Computed values

## In7GaSe5S3 (P3m1), Sb substituting for S (site 3 of 3), 1 in 12
rVV10 results
remark: doubtful: the moment doesn't fit the electron count, so bands are partly filled on this k-mesh
calculated gap between filled and empty levels: 0.000 eV